Computed values

Within DFT-r2SCAN, the (110) surface of ScNi2Zn (space group P4/mmm) (11.0 Å film) is found to have a mean distance to the closest neighbouring atom of 2.519 Å, a film thickness measured between the outermost atomic centers of 9.176 Å and a separation of the closest pair of atoms of 2.419 Å.